TASK run on V_O near the interface of amorphous HfO₂ deposited on monolayer MoS₂, 3.1 Å into the amorphous HfO2 from interface 1, at a site bonded to 3 Hf (remark: one site in one model; one charge is only metastable; a lower structure may be missing; the same calculation in HSE06 missed its lab check) finished: ε(+2/+1) − E_VBM (monolayer MoS₂) = 2.04 eV